DFT results

With r²SCAN+U+rVV10, we obtain for orthorhombic CuVMoI6 (Fdd2) a magnetic moment per atom of 0.00 μ_B/atom.